Simulation summary

amorphous-phase InGaZnO4, Zn atom (bonded to 5 O; 2.81 Å from the defect) at an O vacancy holding two H (charge 0; as two H on metals; the missing O was bonded to 3 In and 1 Zn; nearest metals Zn at 1.9 Å, In at 2.2 Å, In at 2.2 Å, In at 2.3 Å and Zn at 3.0 Å) by r2SCAN (remark: not checked against measurements; a learned potential made the glass; with the core hole its sign may differ) -> initial-state Zn 1s core-level binding energy shift relative to the Zn average in the defect-free film 0.12 eV, initial-state contribution to the Zn 1s binding energy shift, referenced to the same atom with no defect present 0.10 eV
C segregated to the coincidence interface between Mo(110) and Ti(0001), areal solute density 1/1.05 nm⁻², commensurate 15:14 surface cells, θ = 0.4°, ε(Ti) = 1.4%, -0.6% by PBEsol (remark: the same calculation in r2SCAN missed its lab check; an idealized interface, with no sites tried inside the Ti; the partner has distorted) -> Rice-Wang change in cleavage work per impurity atom (negative when embrittling), impurity left on the Mo side of the cleaved interface 1.20 eV
cleavage of iodine from surface-bound SiI4, with SiI3 and I both staying adsorbed, on NiSi2(111) terminated by silicon by harmonic transition-state theory on RPBE//rev-vdW-DF2 (remark: an adsorbate has partly split; the reactant is unbound in this method, so this means little) -> log10 of the rate constant of the forward reaction in s⁻¹ at 200 °C 12.6, log10 of the rate constant of the forward reaction in s⁻¹ at 300 °C 12.5, log10 of the rate constant of the forward reaction in s⁻¹ at 400 °C 12.5
O vacancy in the near-interface region of crystalline monoclinic ZrO2(001) on amorphous SiO2, 0.2 Å into the monoclinic ZrO2 from interface 1, total charge +1, reaction: H in the O vacancy → the vacancy + H on a nearby anion by r2SCAN (remark: one path at one site in one model; not checked against measurements) -> reaction energy 1.83 eV
SiO2/GaN(1-100) interface, N atom (bonded to 1 H at 1.02 Å and 3 Ga at 1.95 to 1.96 Å; 0.7 Å into the GaN from the interface) in a stack by HSE06 (remark: one small model of the interface) -> IAO-derived net atomic charge q(N) in the ground state -0.84 e
ZnF2(110) surface, ligand transfer F* + SiHCl(CH3)2 → Cl* + SiHF(CH3)2, which hands Cl to a top Zn atom (originally bonded to 5 F), simulation cell with a 1.65 nm² cross-section parallel to the surface by ωB97M-V//r2SCAN+rVV10 (remark: r2SCAN+rVV10 missed its lab check on barriers) -> reaction barrier with respect to the adsorbed reactant 0.83 eV, ETS relative to the separated reactants -0.21 eV, reverse barrier from the adsorbed products 0.83 eV
gaseous SbFBr, name: bromofluoroantimony by ωB97M-V//ωB97X-D3(BJ) (remark: not checked against measurements; a ground state's spin is unsure) -> electron affinity (adiabatic) 1.72 eV, anion VDE 1.83 eV
gas-phase reaction FeF → Fe + F by a collision-limit estimate on ωB97M(2)//PBE0-D3(BJ) (remark: not checked against measurements; a ground state's spin is unsure) -> log10 of an upper bound on the high-pressure rate constant in s⁻¹ at 200 °C -35.3, log10 of an upper bound on the high-pressure rate constant in s⁻¹ at 300 °C -26.5, log10 of an upper bound on the high-pressure rate constant in s⁻¹ at 400 °C -20.3
cubic CoSi2 (Fm-3m, cubic), freestanding (111) thin film (t = 0.61 nm), 6-atomic-layer slab, both surfaces Si-terminated, unrelaxed spacing of 0.77 Å to the subsurface Co layer, ordered O adlayer (8.2 atoms/nm²) on the top surface, T = 300 K, transport along [10-1] by r2SCAN (remark: not checked against measurements) -> G_ball/W 5.96 G₀/nm, ballistic conductance normalised to cross-sectional area 0.753 ×10¹⁵ S/m², (G_bal/A)/(G_bal/A)_bulk 0.942, (σ/τ)/(σ/τ)_bulk at equal constant τ 0.545, ballistic conductance normalized to the clean-film value in the same crystallographic direction 0.709
uncovered (110) face of molybdenum, Mo atom (in Cl3Mo; bonded to 3 Cl, and to 3 Mo of the surface) of the adsorbed product of the step MoCl4* → MoCl3* + Cl* (earlier: MoCl5 dissociates at its bond to Cl), areal coverage of 0.89 per square nanometer by RPBE ΔSCF on r2SCAN+rVV10 geometries (remark: its lab check passed, but had no case like this; the product may have lower forms; less sure for a transition metal in a compound) -> Mo 3d5/2 binding energy (referenced to the Fermi level, calibrated to one measured line) 227.62 eV, EB(Mo 3d5/2) − EB(substrate Mo 3d5/2) -0.28 eV
amorphous HfSiO4, reaction Hf-O + H2 → Hf-H + H-O of one molecule with one Hf-O bond, at one 1.94 Å bond picked for a low transition state and for a low product, with the attacked Hf bonded to 7 O, and the leaving O to 2 Hf at an angle of 122° to the bond by transition-state theory on r2SCAN+rVV10 (remark: not checked against measurements; a learned potential made the glass; other bonds change too; the search is unsure in glasses with a metal; the attacked bond doesn't fully break; no tunnelling or back reaction) -> log₁₀ of the elementary-step rate constant in s⁻¹ once the molecule has reached the bond, at 400 °C 8.1, log₁₀ of the pseudo-first-order rate constant per bond in s⁻¹, in equilibrium with gas at 1 bar and 400 °C -1.6, log₁₀ of the elementary-step rate constant in s⁻¹ once the molecule has reached the bond, at 900 °C 9.9, log₁₀ of the pseudo-first-order rate constant per bond in s⁻¹, in equilibrium with gas at 1 bar and 900 °C 1.8
alpha-Ga2O3 (R-3c) by r2SCAN -> maximum phonon frequency 21.3 THz, orientation-averaged slow shear wave velocity 3.88 km/s, directionally averaged fast transverse sound velocity 4.29 km/s, compressional wave speed averaged over propagation directions 7.74 km/s